According to ωB97M-V//ωB97X-D3(BJ), the gas-phase dissociative electron attachment e⁻ + GeOCl2 → GeCl2 + O⁻ (remark: not checked against measurements; unsure, as CCSD(T) disagrees) has a thermochemical threshold E$_{th}$(0 K) of 1.68 eV.